{"formula": "amorphous InGaZnO4 of low density (4.75 g/cm³)", "case": "O atom (bonded to 1 In, 1 Ga and 1 Zn; 3.79 Å from the defect) at interstitial H (charge -1; as a hydroxyl; nearest metals In at 2.6 Å, Zn at 2.7 Å, In at 2.7 Å, Ga at 3.0 Å and Ga at 3.1 Å)", "xc": "r2SCAN", "remark": "not checked against measurements; a learned potential made the glass; metals trap two of the electrons, and in HSE06 such forms are almost never as stable as charge +1; without the cell's charged background, about 0.2 eV higher per unit of positive charge; with the core hole its sign may differ", "O 1s XPS binding energy shift (initial-state approximation) referenced to the mean of all O sites in the defect-free film [eV]": 0.60, "initial-state O 1s core-level binding energy shift relative to the same atom in the defect-free structure [eV]": 0.15}
{"formula": "AlMe2(OiPr) adsorbed on Ru(0001), with a full layer of H in fcc hollows", "case": "coverage 0.99 per nm², intact", "xc": "rev-vdW-DF2", "remark": "not checked against measurements; counts from the monomer, though the vapour can be largely dimers; at best metastable, as a reacted form is lower in r2SCAN+rVV10", "Ead (negative values indicate attraction to the surface) [eV]": -0.67}
{"formula": "amorphous HfO2 with 6.7 OH per 100 Å² of surface", "case": "reaction MoO2Cl2 → MoO2Cl* + Cl* at a full inhibitor layer of (dimethylamino)trimethylsilane (bound by SiMe3(NMe2) + H* → SiC3H9* + C2H7N; 2.5 per nm²), 1.19 nm² cell", "xc": "optB88-vdW//r²SCAN+rVV10", "remark": "not checked against measurements; in the adsorbed product the ligand only bridges to the surface; one patch of a glass that a learned potential made", "ΔE, separated reactants → adsorbed products [eV]": -0.41}
{"formula": "N_O defect in a-In-Ga-Zn-O with a cation ratio of In:Ga:Zn = 2:2:1", "case": "at an O site originally bonded to In at 2.10 Å, In at 2.11 Å, In at 2.16 Å, In at 2.65 Å, Fermi level at the conduction band minimum, against ½N2 and ½O2", "xc": "DD-PBE0", "remark": "a learned potential made the glass; not checked against measurements, and a related check on crystals missed; one site in one model", "formation energy of the defect in the +1 charge state [eV]": 6.09, "formation energy of the defect in the -1 charge state [eV]": 3.04}
{"formula": "beta-silicon nitride", "case": "vanadium on the silicon site, in its lowest form at each charge", "xc": "HSE06", "remark": "not checked against measurements", "acceptor ionization energy (-/0) [eV]": 2.72, "pressure coefficient of ε(0/-1) − EV [meV/GPa]": 18, "shift per unit pressure of the (0/-1) trap depth measured from the conduction band edge, EC − ET [meV/GPa]": -4}
{"formula": "sulfur at a coherent Σ3 (111)[1-10] twin boundary in face-centered cubic rhodium", "case": "substituting for Rh, 5.33 solute atoms per nm²", "xc": "r²SCAN + Landauer transport", "remark": "this method missed its lab check on pure metals' clean boundaries; may not be converged", "added area-specific resistance vs. the undoped boundary [fΩ m²]": 0.39, "specific resistance (resistance × area) [fΩ m²]": 0.463, "mean electron reflection probability [%]": 50.7, "area-normalized Landauer conductance [×10¹⁵ S/m²]": 1.094}
{"formula": "Chevrel phase InMo6Se8", "sg": "R-3", "case": "r2SCAN structure", "xc": "LAK + Boltzmann transport with a constant relaxation time", "remark": "the same calculation in r2SCAN missed its lab check on Hall coefficients for a constant mean free path; a component's sign depends on the scattering that is assumed", "ordinary Hall coefficient R0 at 295 K in a weak field parallel to a (negative for electron-like carriers) [×10⁻¹⁰ m³/C]": -10.3, "ordinary weak-field Hall coefficient at 295 K with the field along the c axis (negative for electron-like carriers) [×10⁻¹⁰ m³/C]": -6.85, "orientation-averaged normal Hall coefficient at 295 K (low field, negative for n-type conduction) [×10⁻¹⁰ m³/C]": -9.14}
{"formula": "MoOI3* → MoOI2* + I* on the Si-terminated tetragonal MoSi2(112) surface", "xc": "rev-vdW-DF2", "remark": "this method puts whole depositions too far uphill", "ΔE of reaction with adsorbates at infinite separation [eV]": -0.46}
{"formula": "gaseous Al(MeCp)Me", "case": "name: methyl(methylcyclopentadienyl)aluminium", "xc": "r²SCAN-D4//ωB97X-D3(BJ)", "remark": "not checked against measurements", "vertical ionization energy [eV]": 6.09, "adiabatic ionization energy (AIE) [eV]": 5.02, "vertical electron affinity EA_v [eV]": 0.11, "adiabatic electron affinity including structural rearrangement of the anion [eV]": 0.82, "E(neutral) − E(anion) at the rearranged anion geometry [eV]": 1.72}
{"formula": "amorphous SiO2 with 4.1 OH per nm², carrying the product of O-H* + MoOF4 → O-MoOF3* + HF", "case": "reaction MoOF3* + H2 → MoHOF2* + HF, 1.45 nm² cell, gas at 10 Pa", "xc": "transition-state theory on ωB97M-V//r²SCAN+rVV10", "remark": "not checked against measurements; one patch of a glass that a learned potential made; the slab has a lower form", "Arrhenius parameter Ea for the rate constant from the adsorbed state at 250 °C [eV]": 1.82, "log10 of the rate constant from the adsorbed state in s⁻¹ at 250 °C": -7.9, "log10 kr (reverse reaction, kr in s⁻¹) at 250 °C": 6.7, "log10 of the fraction of impinging molecules that react at 250 °C": -20.0}
{"formula": "monocation [CrF(H2O)5]⁺ in water solution", "case": "octahedral, quintet", "xc": "B3LYP-D4/C-PCM with no outer waters", "Cr–F bond length [Å]": 1.914, "d_min(Cr–OH2) [Å]": 2.113, "maximum Cr–O distance to coordinated water [Å]": 2.483}
{"formula": "reactant complex of the gas-phase oxidative addition Ir(C2H4)Cp + SiH2Cl2 → Ir(SiH2Cl)(C2H4)CpCl", "case": "singlet", "xc": "ωB97X-D3(BJ)", "Si–Cl separation for the bond that undergoes scission in the reaction [Å]": 2.07, "MBO of the Si–Cl bond that breaks in the reaction": 1.04, "r(Ir–Si) for the bond made in the reaction [Å]": 3.25, "MBO(Ir–Si) for the bond formed during the reaction": 0.09, "r(Ir–Cl) for the bond made in the reaction [Å]": 2.43, "MBO(Ir–Cl) for the bond formed during the reaction": 0.33}
{"formula": "adsorbate-free W(110) against non-crystalline Si3N4 with 4.3 NH2 and 4.3 NH per square nanometre", "case": "initial uptake of MoCl5 after the inhibitor C6H6 (100 Pa; a full layer wherever it stays), precursor at 10 Pa", "xc": "transition-state theory on optB88-vdW//r²SCAN+rVV10 (no better than guessing on published processes)", "remark": "r2SCAN+rVV10 missed its lab check on sticking probabilities; first steps on ideal surfaces, not a film's selectivity; one patch of a glass that a learned potential made; the limits are for a further step that takes 1 s or no time; the slab has a lower form; this approach missed its lab check on selectivity; uptake on Si3N4 may be too high; uptake on W(110) is rough", "lower limit of log_10[R_uptake(W(110))/R_uptake(Si3N4)] at 250 °C": -6.4, "lower limit of log_10[R_uptake(W(110))/R_uptake(Si3N4)] at 550 °C": -6.3, "upper limit of log10 of the uptake rate on W(110) over that on Si3N4 at 250 °C": 0.0, "upper limit of log10 of the uptake rate on W(110) over that on Si3N4 at 550 °C": -5.1}
{"formula": "B-tantalum pentoxide", "case": "niobium on the tantalum site (Nb(Ta))", "xc": "HSE06", "remark": "this charge state isn't settled", "d_min(Nb–O), q = -2 [Å]": 1.95, "Nb dopant offset from the lattice site at q = -2 [Å]": 0.09}
{"formula": "clean platinum (111) surface", "case": "reaction Ru(tmm)(CO)3 → C7H5O3Ru* + H* (by C-H scission; Ru(tmm)(CO)3 = tricarbonyl(trimethylenemethane)ruthenium) at a full inhibitor layer of aniline (bound by aniline → aniline*; 1.8 per nm²), 1.67 nm² cell", "xc": "r²SCAN+rVV10", "remark": "the inhibitors move aside, over an unknown barrier", "QTAIM charge of the reacting C atom at the transition state [e]": -0.14, "QTAIM charge of the reacting H atom at the transition state [e]": 0.03}
{"formula": "amorphous GaF3", "case": "reaction Ga* + 3 F* + 2 SiCl4(g) → Ga vacancy + GaFCl2(g) + 2 SiFCl3(g) at a top Ga atom (originally bonded to 5 F), 1.39 nm² cell", "xc": "RPBE//r²SCAN+rVV10", "remark": "r2SCAN+rVV10 missed its lab check on which materials etch; one site of one small amorphous model", "overall reaction energy per atom removed [eV]": 0.01}
{"formula": "gas-phase dissociative electron attachment e⁻ + 1,3,5-C6H3F3 → C6H3F2⁻ (SMILES Fc1c[c]cc(F)c1) + F", "case": "parent molecule: 1,3,5-trifluorobenzene", "xc": "CCSD(T)//ωB97X-D3(BJ)", "remark": "not checked against measurements", "minimum energy thermochemically required for the reaction at 0 K [eV]": 3.69}
{"formula": "gas-phase reaction CF3CHCHC(CF3)O → CF2CCHC(CF3)O + HF", "xc": "optB88-vdW//PBE0-D3(BJ)", "remark": "the same calculation in ωB97M-V missed its lab check on main-group barriers", "ΔH‡(298 K), single step [kJ/mol]": 271.9}
{"formula": "adsorbate-free Cu(111)", "case": "band of the bend of CH bonded to two C (mixed with the bend of CH bonded to two C and Cu; bend of NH bonded to C and two Cu; the 2nd highest in wavenumber of 8 such; one mode per cell) at the reacting site after the step aniline → NHPh* + H* (aniline dissociates at a bond to H), 0.9 nm² cell", "xc": "PBEsol", "remark": "such values missed their lab check in r2SCAN+rVV10; the product may have lower forms", "harmonic frequency [cm^-1]": 1269}
{"formula": "the product complex of the gas-phase ligand exchange Ni(CH2CHCH2)2 + SiH2Cl2 → Ni(CH2CHCH2)Cl + SiH2ClCH2CHCH2", "case": "singlet", "xc": "ωB97X-D3(BJ)", "ΔS with respect to the free reactants at 298 K and 1 bar [J/(mol K)]": -159.1, "Hirshfeld partial charge summed over the first reactant's atoms [e]": 0.28}
{"formula": "*SiCl3F → *SiCl2F + *Cl on Mo3Si(110) (Si-terminated)", "xc": "optB88-vdW//rev-vdW-DF2", "remark": "the same calculation in rev-vdW-DF2 missed its lab check; DFT didn't follow the whole path", "reaction barrier measured from the adsorbed reactant [eV]": 0.28, "apparent activation barrier, referenced to the gas-phase reactant [eV]": -0.24}
{"formula": "amorphous InGaZnO_x (In/Ga/Zn molar ratio 2/1/2)", "case": "O atom (of a hydroxyl; neighbours Ga at 2.00 Å (which has 5 O), In at 2.22 Å (6 O), In at 2.26 Å (5 O); H at 0.983 Å; 0.98 Å from the defect) at interstitial H (charge -1; as a hydroxyl; nearest metals Ga at 2.3 Å, In at 2.4 Å, Zn at 2.7 Å, In at 2.7 Å and Zn at 2.8 Å)", "xc": "LAK on r²SCAN geometries", "remark": "such values missed their lab check; a learned potential made the glass; it may ionize in a larger cell; metals trap two of the electrons, and in HSE06 such forms are almost never as stable as charge +1", "C_Q(¹⁷O) [MHz]": -5.48, "quadrupolar asymmetry": 0.19}
{"formula": "C15 Mo2Zr", "case": "r2SCAN structure", "xc": "r²SCAN + spin-orbit coupling + Boltzmann transport with a constant mean free path", "remark": "the same calculation in r2SCAN missed its lab check", "normal Hall coefficient at 295 K (low field, negative for n-type conduction) [×10⁻¹⁰ m³/C]": 0.200}
{"formula": "YAG (Y3Al5O12)", "sg": "Ia-3d", "case": "Zr on Y's site", "xc": "r²SCAN with HSE06 band edges", "remark": "a charge may not be stable; the carriers may be the host's own; this method missed its lab check", "lowest value of q among the stable charge states [e]": -1}